Compound & Case & Method & Remark & Result \\
\hline
Si$_{0.5}$Ge$_{0.5}$(100)-(2×1) with one H per dimer atom & etch step Cl2(g) → Cl (on a further Ge) + Cl (on a further Si), with the surface's Si-Ge parted (the first reaction of Cl2 near the Si-Ge dimer bond of (*Ge)2(*GeH)SiH), near the site: one Ge atom starts bonded to H at 1.54, Si at 2.40, Si at 2.41, Si at 2.44 Å, 1.22 nm² cell & transition-state theory on rev-vdW-DF2//r2SCAN+rVV10 & r2SCAN+rVV10 missed its lab check on barriers; another bond may react more easily; one random arrangement of the alloy & log10(rate/s⁻¹) per free site, from the gas at 1 Torr and 25 °C 2.9; log10(rate/s⁻¹) per free site, from the gas at 1 Torr and 250 °C 2.7; log10(rate/s⁻¹) per free site, from the gas at 1 Torr and 600 °C 2.7; log10 of the first-order rate constant in s⁻¹ for reaction of the adsorbed reactant at 25 °C 8.9; log10 of the first-order rate constant in s⁻¹ for reaction of the adsorbed reactant at 250 °C 10.2; log10 of the first-order rate constant in s⁻¹ for reaction of the adsorbed reactant at 600 °C 10.9 \\
NH$_2$/NH-terminated β-Si$_3$N$_4$(0001) (6.0 and 6.0 nm⁻², respectively) & reaction Al-N-H* + AlMe3 → Al-N-AlMe2* + CH4 (next cycle's ligand exchange; following N-H* + AlMe3 → N-AlMe2* + CH4 and then N-AlMe2* + NH3 → N-AlMe(NH2)* + CH4 and then N-AlMe(NH2)* + NH3 → N-Al(NH2)2* + CH4; the grafted Al is bonded to one N and two NH2 of the surface), 1.50 nm² supercell & transition-state theory on r2SCAN+rVV10 & this method missed its lab check on barriers; other bonds change too & log10(r/s⁻¹) per free site from the gas at 1 Torr and 400 °C 4.3; log10 of the first-order rate constant in s⁻¹ for barrier crossing from the adsorbed state at 100 °C -1.6; log10 of the first-order rate constant in s⁻¹ for barrier crossing from the adsorbed state at 200 °C 1.4; log10 of the first-order rate constant in s⁻¹ for barrier crossing from the adsorbed state at 300 °C 3.4; log10 of the first-order rate constant in s⁻¹ for barrier crossing from the adsorbed state at 400 °C 4.7 \\
clean MgO(100) surface & ligand transfer O* + SOBr2 → O-SOBr* + Br*, which hands Br to a top Mg atom (originally bonded to 5 O), 1.41 nm² surface cell & transition-state theory on rev-vdW-DF2//r2SCAN+rVV10 & not checked against measurements; the ligand ends on another atom & log10(rate/s⁻¹) per free site, from the gas at 1 Torr and 350 °C 4.2; log10 of the first-order rate constant in s⁻¹ for reaction of the adsorbed reactant at 150 °C 5.1; log10 of the first-order rate constant in s⁻¹ for reaction of the adsorbed reactant at 250 °C 6.5; log10 of the first-order rate constant in s⁻¹ for reaction of the adsorbed reactant at 350 °C 7.5 \\
bare α-MoO3(010) & etch step F2(g) → F (near the surface, with no covalent bond to it) + F (on 1 Mo) (F2 breaking its F-F bond), 1.29 nm² cell & transition-state theory on HSE06-D3(BJ)//r2SCAN+rVV10 & not checked against measurements; the slab may be too thin & log10(rate/s⁻¹) per free site, from the gas at 1 Torr and 25 °C -20.2; log10(rate/s⁻¹) per free site, from the gas at 1 Torr and 250 °C -10.5; log10(rate/s⁻¹) per free site, from the gas at 1 Torr and 600 °C -5.1 \\
GaSb(110) clean surface & reaction SiH4(g) → SiH3* + H* (dissociative adsorption; SiH3 goes to the Ga atom and H to the Sb atom) at two bonded surface atoms (bare Ga and bare Sb), 1.58 nm² surface cell & transition-state theory on rev-vdW-DF2//r2SCAN+rVV10 & r2SCAN+rVV10 missed its lab check on barriers & log10(rate/s⁻¹) per free site from the gas at 1 Torr, 400 °C -3.0; log10(rate/s⁻¹) per free site from the gas at 1 Torr, 550 °C -1.7; log10(rate/s⁻¹) per free site from the gas at 1 Torr, 700 °C -0.8; log₁₀ of the first-order rate constant for reaction from the adsorbed state, in s⁻¹, at 400 °C 4.2; log₁₀ of the first-order rate constant for reaction from the adsorbed state, in s⁻¹, at 550 °C 5.7 \\
(101) surface of α-cristobalite SiO$_2$ with 4.9 Q³ silanols per nm² & reaction In-O-H* + ZnEt2 → In-O-ZnEt* + C2H6 (next cycle's ligand exchange; following O-H* + InMe3 → O-InMe2* + CH4 and then O-InMe2* + H2O → O-InMe(OH)* + CH4 and then O-InMe(OH)* + H2O → O-In(OH)2* + CH4; the grafted In is bonded to one O and one OH of the surface), 1.63 nm² supercell & transition-state theory on HSE06-D3(BJ)//r2SCAN+rVV10 & r2SCAN+rVV10 missed its lab check on barriers; the starting surface has a lower form & log10(r/s⁻¹) per free site from the gas at 1 Torr and 100 °C -0.1; log10(r/s⁻¹) per free site from the gas at 1 Torr and 200 °C -0.1; log10(r/s⁻¹) per free site from the gas at 1 Torr and 300 °C -0.1; log10(r/s⁻¹) per free site from the gas at 1 Torr and 400 °C -0.1; log10 of the first-order rate constant in s⁻¹ for barrier crossing from the adsorbed state at 100 °C 2.5; log10 of the first-order rate constant in s⁻¹ for barrier crossing from the adsorbed state at 200 °C 4.5 \\
Al(111) at zero adsorbate coverage & etch step CH3F(g) → CH3 (on 1 Al) + F (on 1 Al) (CH3F breaking its C-F bond), 1.10 nm² surface cell & transition-state theory on rev-vdW-DF2//r2SCAN+rVV10 & not checked against measurements & log10(rate/s⁻¹) per free site, from the gas at 1 Torr and 25 °C -2.5; log10(rate/s⁻¹) per free site, from the gas at 1 Torr and 250 °C 0.1; log10(rate/s⁻¹) per free site, from the gas at 1 Torr and 600 °C 1.7; log10 of the first-order rate constant in s⁻¹ for reaction of the adsorbed reactant at 25 °C 4.5; log10 of the first-order rate constant in s⁻¹ for reaction of the adsorbed reactant at 250 °C 7.9 \\
Ag(111) surface, no adsorbates or surface termination groups & reaction H2O → OH* + H* (dissociative adsorption), 1.15 nm² surface cell & transition-state theory on rev-vdW-DF2//r2SCAN+rVV10 & r2SCAN+rVV10 missed its lab check on barriers & log10(rate/s⁻¹) per free site from the gas at 1 Torr, 100 °C -14.2; log10(rate/s⁻¹) per free site from the gas at 1 Torr, 200 °C -10.5; log10(rate/s⁻¹) per free site from the gas at 1 Torr, 300 °C -8.1; log10(rate/s⁻¹) per free site from the gas at 1 Torr, 400 °C -6.4; log₁₀ of the first-order rate constant for reaction from the adsorbed state, in s⁻¹, at 100 °C -8.1; log₁₀ of the first-order rate constant for reaction from the adsorbed state, in s⁻¹, at 200 °C -4.0 \\
bare zinc-blende ZnS(110) & etch step CCl4(g) → CCl3 (near the surface, with no covalent bond to it) + Cl (on 1 Zn), where the CCl3 is held as a cation (CCl4 breaking its C-Cl bond), 1.22 nm² cell & transition-state theory on rev-vdW-DF2//r2SCAN+rVV10 & not checked against measurements; the saddle may be that of another motion & log10(rate/s⁻¹) per free site, from the gas at 1 Torr and 25 °C -7.3; log10(rate/s⁻¹) per free site, from the gas at 1 Torr and 250 °C -3.1; log10(rate/s⁻¹) per free site, from the gas at 1 Torr and 600 °C -0.7; log10 of the first-order rate constant in s⁻¹ for reaction of the adsorbed reactant at 25 °C -2.4; log10 of the first-order rate constant in s⁻¹ for reaction of the adsorbed reactant at 250 °C 4.3; log10 of the first-order rate constant in s⁻¹ for reaction of the adsorbed reactant at 600 °C 7.9 \\
otherwise clean GaN(10-10), with one In atom in the nearest like top site that isn't bonded to the site & reaction NH3(g) + CH3* → NH2* + CH4(g) (exchange with a surface group; the molecule's H atom bonds to the surface group's C atom, and the rest of the molecule stays on the surface) at a surface Ga atom, a neighbouring N bears H, 1.32 nm² cell & transition-state theory on rev-vdW-DF2//r2SCAN+rVV10 & not checked against measurements; a higher saddle may lie on the way; the barrier may be largely the molecule's release from another site; the saddle may be that of another motion & log10(rate/s⁻¹) per free site from the gas at 1 Torr, 700 °C 2.9; log10(rate/s⁻¹) per free site from the gas at 1 Torr, 900 °C 3.0; log10(rate/s⁻¹) per free site from the gas at 1 Torr, 1100 °C 3.1; log₁₀ of the first-order rate constant for reaction from the adsorbed state, in s⁻¹, at 700 °C 7.1; log₁₀ of the first-order rate constant for reaction from the adsorbed state, in s⁻¹, at 900 °C 8.4; log₁₀ of the first-order rate constant for reaction from the adsorbed state, in s⁻¹, at 1100 °C 9.3 \\
mono-I-terminated Ge(100)-(2×1) (one I bonded to each dimer atom) & etch step (*Ge)2(*GeI)GeI + H2O(g) → (*Ge)2GeI(OH) + *GeHI (H2O breaking the Ge-Ge dimer bond), 1.28 nm² surface cell & transition-state theory on RPBE//r2SCAN+rVV10 & r2SCAN+rVV10 missed its lab check on barriers & log10(rate/s⁻¹) per free site, from the gas at 1 Torr and 25 °C -39.8; log10(rate/s⁻¹) per free site, from the gas at 1 Torr and 250 °C -21.8; log10(rate/s⁻¹) per free site, from the gas at 1 Torr and 600 °C -12.1 \\
Si(110), with one F on each top Si atom & etch step (*Si)(*SiF)2SiF + F2(g) → (*Si)(*SiF)SiF2 + *SiF2 (F2 breaking the Si-Si chain bond), 1.25 nm² cell & transition-state theory on HSE06-D3(BJ)//r2SCAN+rVV10 with a ωB97M-V cluster correction & r2SCAN+rVV10 missed its lab check on barriers; a lower path may exist; for an etchant aimed at that atom, though a free one may go elsewhere & log10(r/s⁻¹) for barrier crossing per vacant site from the gas at 1 Torr and 25 °C -2.6; log10(r/s⁻¹) for barrier crossing per vacant site from the gas at 1 Torr and 250 °C 0.0; log10(r/s⁻¹) for barrier crossing per vacant site from the gas at 1 Torr and 600 °C 1.6 \\
bare (110) face of GaP & reaction H2Se(g) → SeH* + H* (dissociative adsorption; SeH goes to the Ga atom and H to the P atom) at two bonded surface atoms (bare Ga and bare P), 1.25 nm² supercell & transition-state theory on HSE06-D3(BJ)//r2SCAN+rVV10 & r2SCAN+rVV10 missed its lab check on barriers & log10(r/s⁻¹) per free site from the gas at 1 Torr and 550 °C 4.5; log10(r/s⁻¹) per free site from the gas at 1 Torr and 700 °C 4.3; log10 of the first-order rate constant in s⁻¹ for barrier crossing from the adsorbed state at 400 °C 8.0; log10 of the first-order rate constant in s⁻¹ for barrier crossing from the adsorbed state at 550 °C 9.0; log10 of the first-order rate constant in s⁻¹ for barrier crossing from the adsorbed state at 700 °C 9.7 \\
a-Al$_2$O$_3$ with an areal fluorine density of 7.2×10¹⁴ cm⁻² & ligand transfer F* + Ga(CH3)3 → CH3* + GaF(CH3)2, which hands CH3 to a top Al atom (originally bonded to 2 O and 2 F), 1.11 nm² surface cell & transition-state theory on ωB97M-V//r2SCAN+rVV10 & r2SCAN+rVV10 missed its lab check on barriers; a higher saddle may lie on the way; one patch of a glass that a learned potential made; the products lie above the transition state; the saddle may be that of another motion; the surface is metastable, as it has a lower form & log10(rate/s⁻¹) per free site, from the gas at 1 Torr and 250 °C 3.8; log10(rate/s⁻¹) per free site, from the gas at 1 Torr and 350 °C 3.1 \\
GaN(0001) under −3.0% lateral strain with an adlayer of hydrogen outside the reaction site & reaction NH3(g) + CH3* → NH2* + CH4(g) (exchange with a surface group; the molecule's H atom bonds to the surface group's C atom, and the rest of the molecule stays on the surface) at a surface Ga atom, three-quarters of the surface atoms H-terminated, an adjacent Ga among them, A = 0.99 nm² per cell & transition-state theory on HSE06-D3(BJ)//r2SCAN+rVV10 & not checked against measurements & log10(rate/s⁻¹) per free site from the gas at 1 Torr, 700 °C 3.8; log10(rate/s⁻¹) per free site from the gas at 1 Torr, 900 °C 3.5; log10(rate/s⁻¹) per free site from the gas at 1 Torr, 1100 °C 3.4; log₁₀ of the first-order rate constant for reaction from the adsorbed state, in s⁻¹, at 700 °C 5.5; log₁₀ of the first-order rate constant for reaction from the adsorbed state, in s⁻¹, at 900 °C 6.8; log₁₀ of the first-order rate constant for reaction from the adsorbed state, in s⁻¹, at 1100 °C 7.8 \\
otherwise H-covered 4H-SiC(000-1) with bilayer steps & reaction H(g) + F* → HF(g) (abstraction by a radical) at a surface Si atom at a step's edge, a neighbouring Si bears H, 2.62 nm² cell & transition-state theory on HSE06-D3(BJ)//r2SCAN+rVV10 & r2SCAN+rVV10 missed its lab check on barriers & log10(rate/s⁻¹) per free site from the gas at 1 Torr, 1100 °C 0.2; log10(rate/s⁻¹) per free site from the gas at 1 Torr, 1350 °C 1.1; log10(rate/s⁻¹) per free site from the gas at 1 Torr, 1600 °C 1.8 \\
diamond(100)(2×1) with each dimer atom capped by one H & etch step H2O2(g) → H2O (near the surface, with no covalent bond to it) + O (on a further C and a further H), with the surface's C-H parted (the first reaction of H2O2 near the C-C dimer bond of (*C)2(*CH)CH), 1.01 nm² surface cell & transition-state theory on RPBE//r2SCAN+rVV10 & r2SCAN+rVV10 missed its lab check on barriers; another bond may react more easily & log10(rate/s⁻¹) per free site, from the gas at 1 Torr and 25 °C -18.7; log10(rate/s⁻¹) per free site, from the gas at 1 Torr and 250 °C -9.2; log10(rate/s⁻¹) per free site, from the gas at 1 Torr and 600 °C -3.9 \\
OH-covered a-InGaZnO$_4$ with 6.9 OH sites per nm² & reaction O-ZnMe* + H2O → O-Zn(OH)* + CH4 (co-reactant's ligand exchange; following O-H* + ZnMe2 → O-ZnMe* + CH4; the grafted Zn is bonded to two O of the surface), 1.16 nm² supercell & transition-state theory on HSE06-D3(BJ)//r2SCAN+rVV10 & r2SCAN+rVV10 missed its lab check on barriers; a lower path may exist; one patch of a glass that a learned potential made; the barrier may be largely the molecule's release from another site & log10(r/s⁻¹) per free site from the gas at 1 Torr and 200 °C -4.9; log10(r/s⁻¹) per free site from the gas at 1 Torr and 300 °C -3.9; log10(r/s⁻¹) per free site from the gas at 1 Torr and 400 °C -3.1; log10 of the first-order rate constant in s⁻¹ for barrier crossing from the adsorbed state at 100 °C -6.6; log10 of the first-order rate constant in s⁻¹ for barrier crossing from the adsorbed state at 200 °C -2.6; log10 of the first-order rate constant in s⁻¹ for barrier crossing from the adsorbed state at 300 °C 0.0 \\
LiF(100) & ligand transfer F* + SiI4 → I* + SiFI3, which hands I to a top Li atom (originally bonded to 5 F), 1.18 nm² surface cell & transition-state theory on ωB97M-V//r2SCAN+rVV10 & r2SCAN+rVV10 missed its lab check on barriers; the products lie above the transition state & log10(rate/s⁻¹) per free site, from the gas at 1 Torr and 150 °C -6.0; log10(rate/s⁻¹) per free site, from the gas at 1 Torr and 250 °C -4.9; log10(rate/s⁻¹) per free site, from the gas at 1 Torr and 350 °C -4.0; log10 of the first-order rate constant in s⁻¹ for reaction of the adsorbed reactant at 150 °C 1.0; log10 of the first-order rate constant in s⁻¹ for reaction of the adsorbed reactant at 250 °C 3.2; log10 of the first-order rate constant in s⁻¹ for reaction of the adsorbed reactant at 350 °C 4.7 \\
bare (10$\bar{1}$0) face of AlN & reaction N2H4(g) → NH2* + NH2* (dissociative adsorption; NH2 goes to the Al atom and NH2 to the N atom) at two top atoms that face each other across a trough (bare Al and bare N), 1.23 nm² supercell & transition-state theory on HSE06-D3(BJ)//r2SCAN+rVV10 & r2SCAN+rVV10 missed its lab check on barriers & log10(r/s⁻¹) per free site from the gas at 1 Torr and 1100 °C 2.0; log10(r/s⁻¹) per free site from the gas at 1 Torr and 1350 °C 2.2; log10(r/s⁻¹) per free site from the gas at 1 Torr and 1600 °C 2.4; log10 of the first-order rate constant in s⁻¹ for barrier crossing from the adsorbed state at 1100 °C 4.6; log10 of the first-order rate constant in s⁻¹ for barrier crossing from the adsorbed state at 1350 °C 6.3; log10 of the first-order rate constant in s⁻¹ for barrier crossing from the adsorbed state at 1600 °C 7.5 \\
Ta(110) at zero adsorbate coverage & etch step CH3F(g) → CH3 (on 3 Ta) + F (on 3 Ta) (CH3F breaking its C-F bond), 1.23 nm² surface cell & transition-state theory on rev-vdW-DF2//r2SCAN+rVV10 & not checked against measurements & log10(rate/s⁻¹) per free site, from the gas at 1 Torr and 25 °C 1.0; log10(rate/s⁻¹) per free site, from the gas at 1 Torr and 250 °C 2.0; log10(rate/s⁻¹) per free site, from the gas at 1 Torr and 600 °C 2.8; log10 of the first-order rate constant in s⁻¹ for reaction of the adsorbed reactant at 25 °C 6.8; log10 of the first-order rate constant in s⁻¹ for reaction of the adsorbed reactant at 250 °C 9.6; log10 of the first-order rate constant in s⁻¹ for reaction of the adsorbed reactant at 600 °C 11.1 \\
clean GaAs(110), strained by +3.0% in its plane & reaction PH3(g) → PH2* + H* (dissociative adsorption; PH2 goes to the Ga atom and H to the As atom) at two bonded surface atoms (bare Ga and bare As), 1.44 nm² cell & transition-state theory on HSE06-D3(BJ)//r2SCAN+rVV10 & r2SCAN+rVV10 missed its lab check on barriers & log10(rate/s⁻¹) per free site from the gas at 1 Torr, 400 °C -0.5; log10(rate/s⁻¹) per free site from the gas at 1 Torr, 550 °C 0.1; log10(rate/s⁻¹) per free site from the gas at 1 Torr, 700 °C 0.5; log₁₀ of the first-order rate constant for reaction from the adsorbed state, in s⁻¹, at 400 °C 3.0; log₁₀ of the first-order rate constant for reaction from the adsorbed state, in s⁻¹, at 550 °C 4.7; log₁₀ of the first-order rate constant for reaction from the adsorbed state, in s⁻¹, at 700 °C 5.9 \\
bare (110) face of AlAs & reaction GeH4(g) → GeH3* + H* (dissociative adsorption; GeH3 goes to the Al atom and H to the As atom) at two bonded surface atoms (bare Al and bare As), 1.36 nm² supercell & transition-state theory on RPBE//r2SCAN+rVV10 & r2SCAN+rVV10 missed its lab check on barriers & log10(r/s⁻¹) per free site from the gas at 1 Torr and 400 °C -4.8; log10(r/s⁻¹) per free site from the gas at 1 Torr and 550 °C -3.2; log10(r/s⁻¹) per free site from the gas at 1 Torr and 700 °C -2.1 \\
clean InN(0001) with a 2×2 In-adatom reconstruction & reaction HCl(g) → Cl* + H* (dissociative adsorption; Cl goes to the In adatom and H to the In rest atom) at an adatom and the nearest rest atom (bare In and bare In), 1.30 nm² surface cell & transition-state theory on r2SCAN+rVV10 & this method missed its lab check on barriers; a barrierless path may exist; the path was followed in a higher electronic state & log10(rate/s⁻¹) per free site from the gas at 1 Torr, 400 °C 3.7; log10(rate/s⁻¹) per free site from the gas at 1 Torr, 550 °C 3.6; log10(rate/s⁻¹) per free site from the gas at 1 Torr, 700 °C 3.6 \\
adsorbate-free Ge(001)-(2×1) & reaction SiH2Cl2(g) → SiHCl2* + H* (dissociative adsorption; SiHCl2 goes to the B atom and H to the Ge atom) at the two atoms of one dimer (bare Ge and bare B), 2.56 nm² surface cell & transition-state theory on r2SCAN+rVV10 & this method missed its lab check on barriers; a higher saddle may lie on the way; one fragment hasn't reached its own site; the saddle covers only a later part of the step & log10(rate/s⁻¹) per free site from the gas at 1 Torr, 400 °C 4.3; log10(rate/s⁻¹) per free site from the gas at 1 Torr, 500 °C 4.0; decadic logarithm of the kinetic constant in 1/s from the starting configuration of the reaction path at 300 °C 9.9; decadic logarithm of the kinetic constant in 1/s from the starting configuration of the reaction path at 400 °C 10.4; decadic logarithm of the kinetic constant in 1/s from the starting configuration of the reaction path at 500 °C 10.7 \\